Computed values

triclinic Cr8 O21 (P1) | r2SCAN, with HSE06's ε∞ | frequency of the highest optical mode at the Γ point (LO–TO splitting included): 1098 cm^-1 | Δn(0): 0.502
monoclinic Hg1 In4 Te3 (C2/m), (101̄) surface plane | r2SCAN+rVV10 | E_surf: 0.35 J/m²